First-principles data

crystal  system  functional  remark  ⁵¹V quadrupolar coupling constant [MHz]
4H-SiC  complex of F at the C position and vanadium at the Si position, 4H polytype, charge -1, spin 3/2, on the hexagonal site of Si and the quasi-cubic site of C, about Cs symmetry, nucleus: V with 1 F at 1.97 Å and 3 C at 2.04 to 2.13 Å, part of the defect and with the most spin  PBEsol on HSE06 geometries  not checked against measurements  6.70